DFT results

La1 Ru3 Si2 [#191], r²SCAN geometry | r2SCAN + spin-orbit coupling + Boltzmann transport with a constant mean free path (remark: not checked against measurements) | transverse orbital magnetoresistance ratio averaged over three axes for field times mean free path of 100 T nm: 0.99 % | transverse orbital magnetoresistance ratio averaged over three axes for field times mean free path of 1000 T nm: 40 % | three-axis-averaged longitudinal orbital magnetoresistance at Bλ = 100 T·nm: 0.20 % | three-axis-averaged longitudinal orbital magnetoresistance at Bλ = 1000 T·nm: 8.0 %
Ba2Pd [Pnma], r2SCAN structure, axes b < a < c | r2SCAN + Boltzmann transport with a constant mean free path (remark: not checked against measurements) | transverse orbital magnetoresistance ratio averaged over three axes for field times mean free path of 100 T nm: 2.9 % | transverse orbital magnetoresistance ratio averaged over three axes for field times mean free path of 1000 T nm: 65 % | three-axis-averaged longitudinal orbital magnetoresistance at Bλ = 100 T·nm: 1.3 % | three-axis-averaged longitudinal orbital magnetoresistance at Bλ = 1000 T·nm: 24 %
Co6 Ge6 Li1 [#191], r²SCAN geometry | r2SCAN + Boltzmann transport with a constant mean free path (remark: not checked against measurements) | transverse orbital magnetoresistance ratio averaged over three axes for field times mean free path of 100 T nm: 2.4 % | transverse orbital magnetoresistance ratio averaged over three axes for field times mean free path of 1000 T nm: 44 % | three-axis-averaged longitudinal orbital magnetoresistance at Bλ = 100 T·nm: 1.5 % | three-axis-averaged longitudinal orbital magnetoresistance at Bλ = 1000 T·nm: 26 %
Sc3RuC4 [Immm], r2SCAN structure, axes a < b < c | r2SCAN + spin-orbit coupling + Boltzmann transport with a constant mean free path (remark: not checked against measurements; the lattice has imaginary phonons at 295 K in one or more functionals) | transverse orbital magnetoresistance ratio averaged over three axes for field times mean free path of 100 T nm: 1.1 % | transverse orbital magnetoresistance ratio averaged over three axes for field times mean free path of 1000 T nm: 37 % | three-axis-averaged longitudinal orbital magnetoresistance at Bλ = 100 T·nm: 0.36 % | three-axis-averaged longitudinal orbital magnetoresistance at Bλ = 1000 T·nm: 7.0 %
Bi5Cu4S10 [C2/m], r2SCAN structure, axes b < c < a | r2SCAN + Boltzmann transport with a constant mean free path (remark: not checked against measurements) | transverse orbital magnetoresistance ratio averaged over three axes for field times mean free path of 100 T nm: 3.8 % | transverse orbital magnetoresistance ratio averaged over three axes for field times mean free path of 1000 T nm: 88 % | three-axis-averaged longitudinal orbital magnetoresistance at Bλ = 100 T·nm: 2.1 % | three-axis-averaged longitudinal orbital magnetoresistance at Bλ = 1000 T·nm: 32 %
Cu1 Nb4 Si1 [#124], r²SCAN geometry | HSE06 + Boltzmann transport with a constant mean free path (remark: not checked against measurements) | transverse orbital magnetoresistance ratio averaged over three axes for field times mean free path of 100 T nm: 3.1 % | transverse orbital magnetoresistance ratio averaged over three axes for field times mean free path of 1000 T nm: 56 % | three-axis-averaged longitudinal orbital magnetoresistance at Bλ = 100 T·nm: 1.1 % | three-axis-averaged longitudinal orbital magnetoresistance at Bλ = 1000 T·nm: 18 %
CuBi [Pmma], r2SCAN structure, axes b < a < c | r2SCAN + Boltzmann transport with a constant mean free path (remark: not checked against measurements; without dispersion, so weakly bound layers or chains may lie too far apart) | transverse orbital magnetoresistance ratio averaged over three axes for field times mean free path of 100 T nm: 3.8 % | transverse orbital magnetoresistance ratio averaged over three axes for field times mean free path of 1000 T nm: 71 % | three-axis-averaged longitudinal orbital magnetoresistance at Bλ = 100 T·nm: 1.7 % | three-axis-averaged longitudinal orbital magnetoresistance at Bλ = 1000 T·nm: 22 %
body-centered cubic Rb, r²SCAN geometry | r2SCAN + spin-orbit coupling + Boltzmann transport with a constant mean free path (remark: not checked against measurements) | transverse orbital magnetoresistance ratio averaged over three axes for field times mean free path of 100 T nm: 0.00 % | transverse orbital magnetoresistance ratio averaged over three axes for field times mean free path of 1000 T nm: 0.014 % | three-axis-averaged longitudinal orbital magnetoresistance at Bλ = 100 T·nm: 0.00 % | three-axis-averaged longitudinal orbital magnetoresistance at Bλ = 1000 T·nm: 0.006 %
Hg7 Rb2 [#164], r²SCAN geometry | r2SCAN + Boltzmann transport with a constant mean free path (remark: not checked against measurements) | transverse orbital magnetoresistance ratio averaged over three axes for field times mean free path of 100 T nm: 2.9 % | transverse orbital magnetoresistance ratio averaged over three axes for field times mean free path of 1000 T nm: 69 % | three-axis-averaged longitudinal orbital magnetoresistance at Bλ = 100 T·nm: 1.2 % | three-axis-averaged longitudinal orbital magnetoresistance at Bλ = 1000 T·nm: 22 %
D022 VNi3 [I4/mmm], r2SCAN structure | LAK + Boltzmann transport with a constant mean free path (remark: not checked against measurements) | transverse orbital magnetoresistance ratio averaged over three axes for field times mean free path of 100 T nm: 0.19 % | transverse orbital magnetoresistance ratio averaged over three axes for field times mean free path of 1000 T nm: 11 % | three-axis-averaged longitudinal orbital magnetoresistance at Bλ = 100 T·nm: 0.14 % | three-axis-averaged longitudinal orbital magnetoresistance at Bλ = 1000 T·nm: 10 %
Al12 W1 [#204], r²SCAN geometry | HSE06 + Boltzmann transport with a constant mean free path (remark: not checked against measurements) | transverse orbital magnetoresistance ratio averaged over three axes for field times mean free path of 100 T nm: 4.4 % | transverse orbital magnetoresistance ratio averaged over three axes for field times mean free path of 1000 T nm: 100 % | three-axis-averaged longitudinal orbital magnetoresistance at Bλ = 100 T·nm: 2.7 % | three-axis-averaged longitudinal orbital magnetoresistance at Bλ = 1000 T·nm: 44 %
Co1 La1 Si3 [#107], r²SCAN geometry | r2SCAN + Boltzmann transport with a constant mean free path (remark: not checked against measurements) | transverse orbital magnetoresistance ratio averaged over three axes for field times mean free path of 100 T nm: 0.78 % | transverse orbital magnetoresistance ratio averaged over three axes for field times mean free path of 1000 T nm: 31 % | three-axis-averaged longitudinal orbital magnetoresistance at Bλ = 100 T·nm: 0.35 % | three-axis-averaged longitudinal orbital magnetoresistance at Bλ = 1000 T·nm: 12 %
LaAl [Cmcm], r2SCAN structure, axes c < b < a | r2SCAN + spin-orbit coupling + Boltzmann transport with a constant mean free path (remark: not checked against measurements) | transverse orbital magnetoresistance ratio averaged over three axes for field times mean free path of 100 T nm: 5.2 % | transverse orbital magnetoresistance ratio averaged over three axes for field times mean free path of 1000 T nm: 120 % | three-axis-averaged longitudinal orbital magnetoresistance at Bλ = 100 T·nm: 1.6 % | three-axis-averaged longitudinal orbital magnetoresistance at Bλ = 1000 T·nm: 22 %
alpha-ZrSi [#62], r2SCAN-optimized geometry with lattice parameters b < c < a | r2SCAN + spin-orbit coupling + Boltzmann transport with a constant mean free path (remark: not checked against measurements) | transverse orbital magnetoresistance ratio averaged over three axes for field times mean free path of 100 T nm: 4.1 % | transverse orbital magnetoresistance ratio averaged over three axes for field times mean free path of 1000 T nm: 130 % | three-axis-averaged longitudinal orbital magnetoresistance at Bλ = 100 T·nm: 1.5 % | three-axis-averaged longitudinal orbital magnetoresistance at Bλ = 1000 T·nm: 30 %
Ba1 Pb1 Zn1 [#194], r²SCAN geometry | HSE06 + Boltzmann transport with a constant mean free path (remark: not checked against measurements; its Fermi surface is small, so slight doping could change this greatly) | transverse orbital magnetoresistance ratio averaged over three axes for field times mean free path of 100 T nm: 4.4 % | transverse orbital magnetoresistance ratio averaged over three axes for field times mean free path of 1000 T nm: 150 % | three-axis-averaged longitudinal orbital magnetoresistance at Bλ = 100 T·nm: 0.49 % | three-axis-averaged longitudinal orbital magnetoresistance at Bλ = 1000 T·nm: 4.3 %
La1 Zn2 [#74], DFT-r2SCAN optimised structure, a0 < c0 < b0 | r2SCAN + Boltzmann transport with a constant mean free path (remark: not checked against measurements) | transverse orbital magnetoresistance ratio averaged over three axes for field times mean free path of 100 T nm: 2.5 % | transverse orbital magnetoresistance ratio averaged over three axes for field times mean free path of 1000 T nm: 54 % | three-axis-averaged longitudinal orbital magnetoresistance at Bλ = 100 T·nm: 1.4 % | three-axis-averaged longitudinal orbital magnetoresistance at Bλ = 1000 T·nm: 30 %
cubic CaAuBi, r²SCAN geometry | HSE06 + Boltzmann transport with a constant mean free path (remark: not checked against measurements; without dispersion, so weakly bound layers or chains may lie too far apart; its Fermi surface is small, so slight doping could change this greatly) | transverse orbital magnetoresistance ratio averaged over three axes for field times mean free path of 100 T nm: 8.1 % | transverse orbital magnetoresistance ratio averaged over three axes for field times mean free path of 1000 T nm: 380 % | three-axis-averaged longitudinal orbital magnetoresistance at Bλ = 100 T·nm: 7.8 % | three-axis-averaged longitudinal orbital magnetoresistance at Bλ = 1000 T·nm: 140 %
CsCl-type RuSi [Pm-3m], r2SCAN structure | PBEsol + Boltzmann transport with a constant mean free path (remark: not checked against measurements) | transverse orbital magnetoresistance ratio averaged over three axes for field times mean free path of 100 T nm: 3.0 % | transverse orbital magnetoresistance ratio averaged over three axes for field times mean free path of 1000 T nm: 58 % | three-axis-averaged longitudinal orbital magnetoresistance at Bλ = 100 T·nm: 2.3 % | three-axis-averaged longitudinal orbital magnetoresistance at Bλ = 1000 T·nm: 29 %
CrB-type HfAl, DFT-r2SCAN optimised structure, a0 < c0 < b0 | LAK + Boltzmann transport with a constant mean free path (remark: not checked against measurements) | transverse orbital magnetoresistance ratio averaged over three axes for field times mean free path of 100 T nm: 1.1 % | transverse orbital magnetoresistance ratio averaged over three axes for field times mean free path of 1000 T nm: 30 % | three-axis-averaged longitudinal orbital magnetoresistance at Bλ = 100 T·nm: 0.55 % | three-axis-averaged longitudinal orbital magnetoresistance at Bλ = 1000 T·nm: 12 %
In1 Pd2 Y1 [#225], r²SCAN geometry | LAK + Boltzmann transport with a constant mean free path (remark: not checked against measurements; the lattice has imaginary phonons at 295 K in one or more functionals) | transverse orbital magnetoresistance ratio averaged over three axes for field times mean free path of 100 T nm: 1.2 % | transverse orbital magnetoresistance ratio averaged over three axes for field times mean free path of 1000 T nm: 33 % | three-axis-averaged longitudinal orbital magnetoresistance at Bλ = 100 T·nm: 0.48 % | three-axis-averaged longitudinal orbital magnetoresistance at Bλ = 1000 T·nm: 11 %
Ni3 Si5 Y2 [#72], after r2SCAN structural relaxation, unit cell with c < a < b | LAK + Boltzmann transport with a constant mean free path (remark: not checked against measurements) | transverse orbital magnetoresistance ratio averaged over three axes for field times mean free path of 100 T nm: 4.3 % | transverse orbital magnetoresistance ratio averaged over three axes for field times mean free path of 1000 T nm: 92 % | three-axis-averaged longitudinal orbital magnetoresistance at Bλ = 100 T·nm: 2.0 % | three-axis-averaged longitudinal orbital magnetoresistance at Bλ = 1000 T·nm: 34 %
LaRu2Ge2 [I4/mmm], r2SCAN structure | HSE06 + Boltzmann transport with a constant mean free path (remark: not checked against measurements) | transverse orbital magnetoresistance ratio averaged over three axes for field times mean free path of 100 T nm: 0.55 % | transverse orbital magnetoresistance ratio averaged over three axes for field times mean free path of 1000 T nm: 19 % | three-axis-averaged longitudinal orbital magnetoresistance at Bλ = 100 T·nm: 0.14 % | three-axis-averaged longitudinal orbital magnetoresistance at Bλ = 1000 T·nm: 2.8 %
rocksalt LaBi, r²SCAN geometry | r2SCAN + Boltzmann transport with a constant mean free path (remark: not checked against measurements; without dispersion, so weakly bound layers or chains may lie too far apart; its Fermi surface is small, so slight doping could change this greatly) | transverse orbital magnetoresistance ratio averaged over three axes for field times mean free path of 100 T nm: 7.2 % | transverse orbital magnetoresistance ratio averaged over three axes for field times mean free path of 1000 T nm: 250 % | three-axis-averaged longitudinal orbital magnetoresistance at Bλ = 100 T·nm: 0.68 % | three-axis-averaged longitudinal orbital magnetoresistance at Bλ = 1000 T·nm: 3.1 %
Ga2 Y1 [#191], r²SCAN geometry | r2SCAN + spin-orbit coupling + Boltzmann transport with a constant mean free path (remark: not checked against measurements; the lattice has imaginary phonons at 295 K in one or more functionals) | transverse orbital magnetoresistance ratio averaged over three axes for field times mean free path of 100 T nm: 0.67 % | transverse orbital magnetoresistance ratio averaged over three axes for field times mean free path of 1000 T nm: 24 % | three-axis-averaged longitudinal orbital magnetoresistance at Bλ = 100 T·nm: 0.26 % | three-axis-averaged longitudinal orbital magnetoresistance at Bλ = 1000 T·nm: 12 %
antiperovskite Sc3AlC, r²SCAN geometry | LAK + Boltzmann transport with a constant mean free path (remark: not checked against measurements) | transverse orbital magnetoresistance ratio averaged over three axes for field times mean free path of 100 T nm: 4.3 % | transverse orbital magnetoresistance ratio averaged over three axes for field times mean free path of 1000 T nm: 160 % | three-axis-averaged longitudinal orbital magnetoresistance at Bλ = 100 T·nm: 0.95 % | three-axis-averaged longitudinal orbital magnetoresistance at Bλ = 1000 T·nm: 9.9 %
Al1 Os1 [#221], r²SCAN geometry | r2SCAN + spin-orbit coupling + Boltzmann transport with a constant mean free path (remark: not checked against measurements) | transverse orbital magnetoresistance ratio averaged over three axes for field times mean free path of 100 T nm: 0.22 % | transverse orbital magnetoresistance ratio averaged over three axes for field times mean free path of 1000 T nm: 12 % | three-axis-averaged longitudinal orbital magnetoresistance at Bλ = 100 T·nm: 0.035 % | three-axis-averaged longitudinal orbital magnetoresistance at Bλ = 1000 T·nm: 1.4 %
Au2 Ba1 Sn2 [#129], r²SCAN geometry | LAK + Boltzmann transport with a constant mean free path (remark: not checked against measurements) | transverse orbital magnetoresistance ratio averaged over three axes for field times mean free path of 100 T nm: 3.2 % | transverse orbital magnetoresistance ratio averaged over three axes for field times mean free path of 1000 T nm: 65 % | three-axis-averaged longitudinal orbital magnetoresistance at Bλ = 100 T·nm: 1.5 % | three-axis-averaged longitudinal orbital magnetoresistance at Bλ = 1000 T·nm: 19 %
Ga2 Lu1 Pd1 [#63], DFT-r2SCAN optimised structure, a0 < c0 < b0 | r2SCAN + spin-orbit coupling + Boltzmann transport with a constant mean free path (remark: not checked against measurements) | transverse orbital magnetoresistance ratio averaged over three axes for field times mean free path of 100 T nm: 1.3 % | transverse orbital magnetoresistance ratio averaged over three axes for field times mean free path of 1000 T nm: 33 % | three-axis-averaged longitudinal orbital magnetoresistance at Bλ = 100 T·nm: 0.36 % | three-axis-averaged longitudinal orbital magnetoresistance at Bλ = 1000 T·nm: 9.8 %
ScRhGe [P-62m], r2SCAN structure | HSE06 + Boltzmann transport with a constant mean free path (remark: not checked against measurements) | transverse orbital magnetoresistance ratio averaged over three axes for field times mean free path of 100 T nm: 1.1 % | transverse orbital magnetoresistance ratio averaged over three axes for field times mean free path of 1000 T nm: 45 % | three-axis-averaged longitudinal orbital magnetoresistance at Bλ = 100 T·nm: 0.64 % | three-axis-averaged longitudinal orbital magnetoresistance at Bλ = 1000 T·nm: 17 %
Si3 V5 [#140], r²SCAN geometry | r2SCAN + Boltzmann transport with a constant mean free path (remark: not checked against measurements) | transverse orbital magnetoresistance ratio averaged over three axes for field times mean free path of 100 T nm: 4.8 % | transverse orbital magnetoresistance ratio averaged over three axes for field times mean free path of 1000 T nm: 87 % | three-axis-averaged longitudinal orbital magnetoresistance at Bλ = 100 T·nm: 2.0 % | three-axis-averaged longitudinal orbital magnetoresistance at Bλ = 1000 T·nm: 28 %
Ba1 Ge2 Li2 Mg2 [#166], r²SCAN geometry | PBEsol + Boltzmann transport with a constant mean free path (remark: not checked against measurements) | transverse orbital magnetoresistance ratio averaged over three axes for field times mean free path of 100 T nm: 2.3 % | transverse orbital magnetoresistance ratio averaged over three axes for field times mean free path of 1000 T nm: 98 % | three-axis-averaged longitudinal orbital magnetoresistance at Bλ = 100 T·nm: 0.74 % | three-axis-averaged longitudinal orbital magnetoresistance at Bλ = 1000 T·nm: 19 %
Td-NbIrTe4 [#31], r2SCAN-relaxed structure, a < b < c | LAK + Boltzmann transport with a constant mean free path (remark: not checked against measurements; without dispersion, so weakly bound layers or chains may lie too far apart; its Fermi surface is small, so slight doping could change this greatly) | transverse orbital magnetoresistance ratio averaged over three axes for field times mean free path of 100 T nm: 5.0 % | transverse orbital magnetoresistance ratio averaged over three axes for field times mean free path of 1000 T nm: 140 % | three-axis-averaged longitudinal orbital magnetoresistance at Bλ = 100 T·nm: 1.7 % | three-axis-averaged longitudinal orbital magnetoresistance at Bλ = 1000 T·nm: 11 %